Simulation summary

| Crystal | Space group | Case | Theory | Remark | Binding energy to the dislocation (positive if they attract, charge +1) [eV] |
|---|---|---|---|---|---|
| hexagonal SiC (carborundum) | P6_3mc, No. 186 | arsenic replacing silicon at the carbon-core 90° Shockley partial basal dislocation, 4H polytype, Burgers vector 1/3⟨1-100⟩, line along ⟨11-20⟩, glide plane (0001), core structure: glide set, with the double-period reconstruction, one defect per 12.3 Å of line | HSE06 on r2SCAN geometries | the same calculation in r2SCAN missed its lab check in Si | 0.28 |